Computed values

Formula & Space group & Case & Functional & Remark & Result \\
\hline
Cd4SeTe3 & P4/mmm & - & PBEsol & - & density 7.286 g/cm³; mean distance to the nearest neighbour 2.891 Å; lattice constant a 4.183 Å; lattice constant c 11.87 Å; mean distance from the Cd site to its 6 nearest neighbours 2.962 Å \\
orthorhombic TiWO5 & Amm2 & -2.4% biaxial strain in the (001) plane & r2SCAN & - & energy relative to the unstrained cell 26.14 meV/atom; mean in-plane stress, positive in tension -12.97 GPa \\
cubic copper cobalt sulfide & Fd-3m & +1.6% biaxial strain in the (001) plane, other dimensions held & PBE & doubtful & energy relative to the unstrained cell 6.014 meV/atom \\
rhombohedral TiCr3S6 & R3 & - & r2SCAN & doubtful & volume 17.4 Å³ per atom \\
Pd4SiGe3 & P21/m & - & r2SCAN & - & shortest distance from Si to its first shell of neighbours 2.425 Å; longest distance from Si to its first shell of neighbours 2.906 Å \\
orthorhombic TiOS & Cmmm & - & MACE-MPA-0 (machine-learned potential) & - & formation energy -2.06 eV per atom \\
Ba2Si & Fm-3m & +1.5% biaxial strain in the (001) plane & PBEsol & - & energy relative to the unstrained cell 2.596 meV/atom; mean in-plane stress, positive in tension 0.779 GPa \\
WRu2 & P-3m1 & - & PBE & - & volume 14.9 Å³ per atom \\